{"formula": "BiGa2SbSe4Te2", "sg": "Cm", "xc": "r2SCAN+D3(BJ)", "formation energy [eV/atom]": -0.3}